First-principles data

Compound  Symmetry  System  Method  Remark  Formation energy E_f [eV]
Cd2SeTe  Pm  neutral Te vacancy (site 1 of 3), 24-atom cell, from the pure elements  HSE06  doubtful: it includes the strain energy of another functional's geometry  2.85
MgCuO2  Cmme  neutral Mg vacancy, pure-element reservoirs, 32-atom supercell  SevenNet-l3i5 (machine-learned potential)  -  5.29
RhPd2In4  I4/mmm  neutral C interstitial, pure-element reservoirs, 28-atom supercell  r²SCAN+SOC  -  4.06
TiCo2Pt  P4/mmm  neutral Pt vacancy, pure-element reservoirs, 32-atom supercell  PET-OMat-S (machine-learned potential)  -  3.28